Simulation summary

V_O with 2 added H near the a-HfO2/a-SiO2 interface, 1.2 Å from interface 1 on the amorphous HfO2 side by r2SCAN meta-GGA (remark: one site in one model; the passivant doesn't stay bonded at the defect; the same calculation in HSE06 missed its lab check) => thermodynamic charge-state transition energy (+4/+2) measured from the valence band top of amorphous HfO2 2.01 eV